DFT results

Task: estimate the r²SCAN+rVV10 result for triclinic NH4In8(PH4)I10 (space group No. 1).
Answer: G-modulus 5 GPa and E-modulus 14 GPa

Task: estimate the r²SCAN result for tetragonal CsAsO3 (space group No. 114).
Answer: electronic contribution to the dielectric constant from r2SCAN 2.66

Q: What does evGW0 from r²SCAN give for MoO2F2 (space group R3c)?
A: The minimum direct band gap (evGW0) is 6.49 eV.

Task: estimate the HSE result for tetragonal Cu5ZnO8 (space group No. 119).
Answer: phonon mean free path at 50% cumulative lattice thermal conductivity at 300 K (BTE, HSE06) 61.3 nm and τ_4ph⁻¹/τ_tot⁻¹ for heat-carrying phonons at T = 300 K (HSE06, Boltzmann equation) 6.3 %